Computed values

We ran SCAN on V3Fe2Pt (space group P3m1) (remark: doubtful) and found that its density of states within about 0.2 eV of the Fermi level is 1.041 states/eV per atom, its spin polarisation near the Fermi level is -18.02 % and its largest spin moment on one atom is 2.839 μB. When Sn2GePb (space group P-6m2) ((10-10) biaxial strain, ε = -0.8%) is calculated with DFT-PBEsol, the calculated band gap is 0.0 eV.